Within r2SCAN+rVV10, the reaction Si-H + CH3OH → Si-OCH3 + H2 of one molecule with one Si-H bond in silicon (amorphous, hydrogenated, 10 at.% H, cell formula H12Si108) (at one 1.5 Å bond picked for a low transition state, with the attacked Si bonded to H at 1.50, Si at 2.35, Si at 2.45 and Si at 2.49 Å, and the leaving H to 1 Si, with the molecule beside it, before it reacts) (remark: a learned potential made the glass) is found to have a Bader charge on the attacked Si atom of 0.62 e, a Bader charge on the leaving H atom of -0.62 e, a QTAIM charge of the molecule's O atom of -1.18 e and a net Bader charge on the transferring H of 0.60 e.